crystal & symmetry & case & functional & result \\
\hline
Cd2S5TeZn4 & P3 & with the lattice vectors of Mg2Zn4S5Te & evGW0@r2SCAN & calculated lowest direct band-gap energy E_dir 3.131 eV \\
BeCd3Pb2Se6 & P3m1 & - & PBEsol & calculated lowest direct band-gap energy E_dir 0.811 eV \\
KAlTe2 & P42/m & +3% biaxial strain in the (001) plane, other dimensions held & HSE06 & calculated lowest direct band-gap energy E_dir 3.193 eV; hole eff. mass (directional harmonic avg.) 1.040 m_e; strain energy 2.603 meV/atom; half-trace of the in-plane stress tensor (compression negative) 0.264 GPa \\
AgLiWO4 & I-4 & on the lattice of NaLiWO4 & HSE06 & calculated lowest direct band-gap energy E_dir 5.030 eV \\